Calculated properties

HSE06 run on BaRh3B2 (space group P6/mmm, #191), ε_biax = -2% in the (0001) plane finished: density of states within about 0.2 eV of the Fermi energy = 0.255 states/eV per atom, E_strain = 15.63 meV atom⁻¹, average in-plane stress (σxx + σyy)/2 (tensile > 0) = -9.246 GPa
DD-r²SCANH run on MgCu2SiSTe3 (space group Cm) finished: calculated Eg = 1.91 eV
LDA run on SrMnCuP2 (space group I-4m2, #119) (remark: not the ground state) finished: magnetic moment per atom = 0.56 μB per atom
HISS run on Pb2Fe2OS2F2 (space group I4/mmm, #139), pressure: 4 GPa finished: maximum site-projected spin moment = 3.488 μ_B
r2SCAN run on scheelite lutetium orthovanadate, ε_biax = +1% in the (110) plane finished: static dielectric constant κ = 16.3
DD-r²SCANH run on Li2PbGeS4 (space group I-42m, #121), under uniaxial strain of -2.4% in the [001] direction finished: calculated minimum direct band gap = 3.536 eV
r2SCAN run on Cu2BeSiS3Se (space group Cm) finished: calculated density = 4.068 g/cm³, nearest-neighbor distance averaged over all atoms = 2.194 angstrom, length of lattice vector a = 7.227 angstrom, lattice constant b = 7.133 angstrom, length of lattice vector c = 6.473 angstrom, angle between the a and c axes of the conventional cell = 123.9 degrees
PBEsol+SOC run on CaCuTeF (space group P4/nmm, #129), ε_biax = -0.75% in the (001) plane (remark: without LO-TO splitting) finished: top zone-centre optical mode = 292 cm⁻¹
SOGGA run on Ga4Al2N4SbP (space group Cm, #8) finished: formation energy per atom = -0.36 eV atom⁻¹
PBEsol+D3(BJ) run on Cd3HgF8 (space group Pm, #6) (remark: doubtful) finished: hole effective mass mh* harmonically averaged over directions = 6.364 m0
mBEEF run on BeCd2Te3 (space group P3m1, #156), +2.4% biaxial strain in (0001), no Poisson relaxation finished: E_strain = 8.579 meV atom⁻¹, average in-plane stress (σxx + σyy)/2 (tensile > 0) = 1.995 GPa
PET-OMAD-S (machine-learned potential) run on LaInCu2O4 (space group P2/m, #10) (remark: doubtful: the cell and its end members may not have kept one structure) finished: enthalpy of mixing ΔH_mix from the R-3m end members LaCuO2 and InCuO2 = 40.96 meV atom⁻¹